* C₁₁H₁₅NO₃ in No. 2: r2SCAN+rVV10 ΔEf -0.3 eV atom⁻¹